## In<sub>4</sub>Ba (I4/mmm, No. 139)
r2SCAN results
vib. free energy (50 K): 14 meV atom⁻¹
vib. free energy (100 K): 5 meV atom⁻¹
vib. free energy (200 K): -29 meV atom⁻¹
vib. free energy (298 K): -74 meV atom⁻¹
vib. free energy (600 K): -259 meV atom⁻¹
vib. free energy (1000 K): -565 meV atom⁻¹

## InNaSe<sub>2</sub> (R-3m, No. 166)
r2SCAN results
vib. free energy (50 K): 23 meV atom⁻¹
vib. free energy (100 K): 17 meV atom⁻¹
vib. free energy (200 K): -7 meV atom⁻¹
vib. free energy (298 K): -42 meV atom⁻¹
vib. free energy (600 K): -196 meV atom⁻¹
vib. free energy (1000 K): -459 meV atom⁻¹

## βII-lithium zinc orthosilicate
r2SCAN results
vib. free energy (50 K): 85 meV atom⁻¹
vib. free energy (100 K): 84 meV atom⁻¹
vib. free energy (200 K): 78 meV atom⁻¹
vib. free energy (298 K): 66 meV atom⁻¹
vib. free energy (600 K): -2 meV atom⁻¹
vib. free energy (1000 K): -145 meV atom⁻¹

## åkermanite-type MnBa<sub>2</sub>Ge<sub>2</sub>O<sub>7</sub>
r²SCAN+U results
vib. free energy (50 K): 60 meV atom⁻¹
vib. free energy (100 K): 58 meV atom⁻¹
vib. free energy (200 K): 44 meV atom⁻¹
vib. free energy (298 K): 23 meV atom⁻¹
vib. free energy (600 K): -79 meV atom⁻¹
vib. free energy (1000 K): -271 meV atom⁻¹

## Ag<sub>2</sub>BaSiSe<sub>4</sub> (I222, No. 23)
r²SCAN+rVV10 results
vib. free energy (50 K): 25 meV atom⁻¹
vib. free energy (100 K): 18 meV atom⁻¹
vib. free energy (200 K): -10 meV atom⁻¹
vib. free energy (298 K): -48 meV atom⁻¹
vib. free energy (600 K): -209 meV atom⁻¹
vib. free energy (1000 K): -482 meV atom⁻¹

## Ag2NiGeS4 (P1)
r2SCAN results
vib. free energy (50 K): 34 meV atom⁻¹
vib. free energy (100 K): 29 meV atom⁻¹
vib. free energy (200 K): 8 meV atom⁻¹
vib. free energy (298 K): -23 meV atom⁻¹
vib. free energy (600 K): -160 meV atom⁻¹
vib. free energy (1000 K): -400 meV atom⁻¹

## C2H8Br3CuNO (P-1)
r²SCAN+rVV10 results
vib. free energy (50 K): 198 meV atom⁻¹
vib. free energy (100 K): 195 meV atom⁻¹
vib. free energy (200 K): 184 meV atom⁻¹
vib. free energy (298 K): 167 meV atom⁻¹
vib. free energy (600 K): 94 meV atom⁻¹
vib. free energy (1000 K): -42 meV atom⁻¹

## ordered Ba<sub>0.5</sub>Sr<sub>0.5</sub>O (R-3m, No. 166)
r2SCAN results
vib. free energy (50 K): 35 meV atom⁻¹
vib. free energy (100 K): 31 meV atom⁻¹
vib. free energy (200 K): 14 meV atom⁻¹
vib. free energy (298 K): -14 meV atom⁻¹
vib. free energy (600 K): -143 meV atom⁻¹
vib. free energy (1000 K): -371 meV atom⁻¹

## AsTe (Fm-3m, No. 225)
r²SCAN+rVV10 results
vib. free energy (50 K): 17 meV atom⁻¹
vib. free energy (100 K): 9 meV atom⁻¹
vib. free energy (200 K): -21 meV atom⁻¹
vib. free energy (298 K): -63 meV atom⁻¹
vib. free energy (600 K): -236 meV atom⁻¹
vib. free energy (1000 K): -526 meV atom⁻¹

## AlSc<sub>2</sub> (P6<sub>3</sub>/mmc, No. 194)
r2SCAN results
vib. free energy (50 K): 35 meV atom⁻¹
vib. free energy (100 K): 33 meV atom⁻¹
vib. free energy (200 K): 17 meV atom⁻¹
vib. free energy (298 K): -9 meV atom⁻¹
vib. free energy (600 K): -131 meV atom⁻¹
vib. free energy (1000 K): -353 meV atom⁻¹

## SrRuIrO6 (P312)
r2SCAN results
vib. free energy (50 K): 66 meV atom⁻¹
vib. free energy (100 K): 64 meV atom⁻¹
vib. free energy (200 K): 54 meV atom⁻¹
vib. free energy (298 K): 36 meV atom⁻¹
vib. free energy (600 K): -53 meV atom⁻¹
vib. free energy (1000 K): -227 meV atom⁻¹

## AlGd<sub>3</sub>O (Pm-3m, No. 221)
r2SCAN results
vib. free energy (50 K): 32 meV atom⁻¹
vib. free energy (100 K): 27 meV atom⁻¹
vib. free energy (200 K): 5 meV atom⁻¹
vib. free energy (298 K): -26 meV atom⁻¹
vib. free energy (600 K): -166 meV atom⁻¹
vib. free energy (1000 K): -411 meV atom⁻¹

## Al4VO7 (Cmcm)
r²SCAN+U results
vib. free energy (50 K): 88 meV atom⁻¹
vib. free energy (100 K): 87 meV atom⁻¹
vib. free energy (200 K): 81 meV atom⁻¹
vib. free energy (298 K): 70 meV atom⁻¹
vib. free energy (600 K): 3 meV atom⁻¹
vib. free energy (1000 K): -138 meV atom⁻¹

## CuHo3GeS7 (P6_3)
r2SCAN results
vib. free energy (50 K): 37 meV atom⁻¹
vib. free energy (100 K): 34 meV atom⁻¹
vib. free energy (200 K): 17 meV atom⁻¹
vib. free energy (298 K): -11 meV atom⁻¹
vib. free energy (600 K): -136 meV atom⁻¹
vib. free energy (1000 K): -361 meV atom⁻¹

## GdCu2O4 (C2/c)
r2SCAN results
vib. free energy (50 K): 63 meV atom⁻¹
vib. free energy (100 K): 62 meV atom⁻¹
vib. free energy (200 K): 53 meV atom⁻¹
vib. free energy (298 K): 36 meV atom⁻¹
vib. free energy (600 K): -52 meV atom⁻¹
vib. free energy (1000 K): -224 meV atom⁻¹

## ZrBa<sub>3</sub>F<sub>10</sub> (Cmcm, No. 63)
r2SCAN results
vib. free energy (50 K): 42 meV atom⁻¹
vib. free energy (100 K): 39 meV atom⁻¹
vib. free energy (200 K): 24 meV atom⁻¹
vib. free energy (298 K): -1 meV atom⁻¹
vib. free energy (600 K): -119 meV atom⁻¹
vib. free energy (1000 K): -333 meV atom⁻¹

## GaEu<sub>3</sub>O<sub>6</sub> (Cmc2<sub>1</sub>, No. 36)
r2SCAN results
vib. free energy (50 K): 56 meV atom⁻¹
vib. free energy (100 K): 54 meV atom⁻¹
vib. free energy (200 K): 43 meV atom⁻¹
vib. free energy (298 K): 23 meV atom⁻¹
vib. free energy (600 K): -75 meV atom⁻¹
vib. free energy (1000 K): -261 meV atom⁻¹

## artroeite (PbAlO<sub>2</sub>H<sub>2</sub>F<sub>3</sub>)
r²SCAN+rVV10 results
vib. free energy (50 K): 119 meV atom⁻¹
vib. free energy (100 K): 117 meV atom⁻¹
vib. free energy (200 K): 107 meV atom⁻¹
vib. free energy (298 K): 91 meV atom⁻¹
vib. free energy (600 K): 12 meV atom⁻¹
vib. free energy (1000 K): -144 meV atom⁻¹

## RhSbS<sub>3</sub> (Pnma, No. 62)
r2SCAN results
vib. free energy (50 K): 41 meV atom⁻¹
vib. free energy (100 K): 38 meV atom⁻¹
vib. free energy (200 K): 24 meV atom⁻¹
vib. free energy (298 K): -1 meV atom⁻¹
vib. free energy (600 K): -117 meV atom⁻¹
vib. free energy (1000 K): -329 meV atom⁻¹

## Na5AmO6 (C2/m)
r2SCAN results
vib. free energy (50 K): 55 meV atom⁻¹
vib. free energy (100 K): 53 meV atom⁻¹
vib. free energy (200 K): 43 meV atom⁻¹
vib. free energy (298 K): 24 meV atom⁻¹
vib. free energy (600 K): -72 meV atom⁻¹
vib. free energy (1000 K): -256 meV atom⁻¹

## CaAsP (C2, No. 5)
r2SCAN results
vib. free energy (50 K): 35 meV atom⁻¹
vib. free energy (100 K): 32 meV atom⁻¹
vib. free energy (200 K): 16 meV atom⁻¹
vib. free energy (298 K): -12 meV atom⁻¹
vib. free energy (600 K): -137 meV atom⁻¹
vib. free energy (1000 K): -362 meV atom⁻¹

## melilite-type MnSr<sub>2</sub>Ge<sub>2</sub>O<sub>7</sub>
r²SCAN+U results
vib. free energy (50 K): 62 meV atom⁻¹
vib. free energy (100 K): 60 meV atom⁻¹
vib. free energy (200 K): 47 meV atom⁻¹
vib. free energy (298 K): 26 meV atom⁻¹
vib. free energy (600 K): -75 meV atom⁻¹
vib. free energy (1000 K): -263 meV atom⁻¹

## ordered Hg<sub>0.5</sub>Zn<sub>0.5</sub>O (Pna2<sub>1</sub>, No. 33)
r2SCAN results
vib. free energy (50 K): 49 meV atom⁻¹
vib. free energy (100 K): 44 meV atom⁻¹
vib. free energy (200 K): 26 meV atom⁻¹
vib. free energy (298 K): -2 meV atom⁻¹
vib. free energy (600 K): -124 meV atom⁻¹
vib. free energy (1000 K): -344 meV atom⁻¹

## tetragonal palladium difluoride
r2SCAN results
vib. free energy (50 K): 44 meV atom⁻¹
vib. free energy (100 K): 41 meV atom⁻¹
vib. free energy (200 K): 27 meV atom⁻¹
vib. free energy (298 K): 3 meV atom⁻¹
vib. free energy (600 K): -110 meV atom⁻¹
vib. free energy (1000 K): -318 meV atom⁻¹

## CuBaP (P-6m2, No. 187)
r2SCAN results
vib. free energy (50 K): 27 meV atom⁻¹
vib. free energy (100 K): 22 meV atom⁻¹
vib. free energy (200 K): 0.0 meV atom⁻¹
vib. free energy (298 K): -33 meV atom⁻¹
vib. free energy (600 K): -178 meV atom⁻¹
vib. free energy (1000 K): -430 meV atom⁻¹

## Zn<sub>2</sub>SiTe<sub>4</sub> (I-42m, No. 121)
r²SCAN+rVV10 results
vib. free energy (50 K): 26 meV atom⁻¹
vib. free energy (100 K): 20 meV atom⁻¹
vib. free energy (200 K): -5 meV atom⁻¹
vib. free energy (298 K): -41 meV atom⁻¹
vib. free energy (600 K): -194 meV atom⁻¹
vib. free energy (1000 K): -456 meV atom⁻¹

## ScNa4SbO6 (C2)
r2SCAN results
vib. free energy (50 K): 61 meV atom⁻¹
vib. free energy (100 K): 60 meV atom⁻¹
vib. free energy (200 K): 52 meV atom⁻¹
vib. free energy (298 K): 36 meV atom⁻¹
vib. free energy (600 K): -50 meV atom⁻¹
vib. free energy (1000 K): -221 meV atom⁻¹

## sodium iron double molybdate (C2/c, No. 15)
r²SCAN+U results
vib. free energy (50 K): 69 meV atom⁻¹
vib. free energy (100 K): 66 meV atom⁻¹
vib. free energy (200 K): 55 meV atom⁻¹
vib. free energy (298 K): 36 meV atom⁻¹
vib. free energy (600 K): -58 meV atom⁻¹
vib. free energy (1000 K): -238 meV atom⁻¹

## zinc-blende indium monoarsenide
r²SCAN+rVV10 results
vib. free energy (50 K): 26 meV atom⁻¹
vib. free energy (100 K): 21 meV atom⁻¹
vib. free energy (200 K): -3 meV atom⁻¹
vib. free energy (298 K): -38 meV atom⁻¹
vib. free energy (600 K): -187 meV atom⁻¹
vib. free energy (1000 K): -445 meV atom⁻¹

## aluminum trihydride (R-3c, No. 167)
r2SCAN results
vib. free energy (50 K): 174 meV atom⁻¹
vib. free energy (100 K): 174 meV atom⁻¹
vib. free energy (200 K): 171 meV atom⁻¹
vib. free energy (298 K): 165 meV atom⁻¹
vib. free energy (600 K): 128 meV atom⁻¹
vib. free energy (1000 K): 40 meV atom⁻¹

## Sr2Bi2O7 (Imma)
r2SCAN results
vib. free energy (50 K): 54 meV atom⁻¹
vib. free energy (100 K): 52 meV atom⁻¹
vib. free energy (200 K): 39 meV atom⁻¹
vib. free energy (298 K): 18 meV atom⁻¹
vib. free energy (600 K): -85 meV atom⁻¹
vib. free energy (1000 K): -279 meV atom⁻¹

## AmKSe<sub>4</sub> (P4/nbm, No. 125)
r²SCAN+rVV10 results
vib. free energy (50 K): 21 meV atom⁻¹
vib. free energy (100 K): 15 meV atom⁻¹
vib. free energy (200 K): -12 meV atom⁻¹
vib. free energy (298 K): -50 meV atom⁻¹
vib. free energy (600 K): -210 meV atom⁻¹
vib. free energy (1000 K): -483 meV atom⁻¹